Simulation summary

Calculations on the gas-phase abstraction IrH(PF3)4 + H → Ir(PF3)4 + H2 with ωB97X-D3(BJ) yield an Ir–H interatomic distance for the bond that reacts in the first reactant of 1.63 Å, a Mayer bond order in reactant 1 of the Ir–H bond involved in the reaction of 0.72 and a Hirshfeld partial charge on the Ir atom of the first reactant of -0.23 e.
With ωB97X-D3(BJ), we obtain for the gas-phase ligand-exchange reaction IrHF₅ + SiH₄ → IrH₂F₄ + SiH₃F (remark: a species has a lower, rearranged form) a length of the newly formed Ir–H bond in the first product of 1.54 Å, a BO_Mayer(Ir–H) of the new bond in product 1 of 0.81 and a Hirshfeld charge of Ir in the first product of 0.66 e.